Computed values

Task: estimate the LAK on r2SCAN geometries result for an O atom (bonded to 2 In, 1 Ga and 1 Zn at 1.89 to 2.40 Å) in low-density amorphous InGaZnO$_4$ (4.75 g/cm³) (defect-free, quenched sample 1) (remark: such values missed their lab check; a learned potential made the glass).
Answer: electric quadrupole coupling constant C_Q of the O-17 nucleus -2.76 MHz